[LAK on r2SCAN geometries] AlN (P63mc) with C on 2.78% of the Al sites (1.3×10²¹ cm⁻³), periodic array of neutral dopants, at the undoped r2SCAN lattice, site symmetry m, no spin-orbit coupling (remark: not checked against measurements): calculated center energy of the second-lowest majority-spin in-gap band relative to E_v = 2.75 eV, calculated lower band edge of the next-to-lowest majority-spin impurity band in the gap, above E_V = 2.67 eV, calculated E_top − E_VBM of the second-lowest majority-spin impurity band in the gap = 2.80 eV, occupation fraction of the 2nd-lowest majority-spin gap-state band = 100 %, C weight of the second-lowest majority-spin in-gap impurity band = 50 %, contribution from atoms neighbouring the C impurity to the second-lowest-lying majority-spin defect band in the gap = 25 %
[LAK on r2SCAN geometries] 4H-SiC (P63mc) doped with beryllium to 1.3×10²¹ cm⁻³ (2.78% of the carbon sites), ordered neutral k-site dopants, 4 Si neighbors, undoped-host lattice (r2SCAN), site sym. 3m, w/o SOC (remark: not checked against measurements; another form is close in energy, and other methods may prefer it; the valence band edge is ill-defined): calculated center energy of the second-lowest majority-spin in-gap band relative to E_v = 0.63 eV, calculated lower band edge of the next-to-lowest majority-spin impurity band in the gap, above E_V = 0.32 eV, calculated E_top − E_VBM of the second-lowest majority-spin impurity band in the gap = 0.84 eV, occupation fraction of the 2nd-lowest majority-spin gap-state band = 100 %, Be weight of the second-lowest majority-spin in-gap impurity band = 26 %, contribution from atoms neighbouring the Be impurity to the second-lowest-lying majority-spin defect band in the gap = 27 %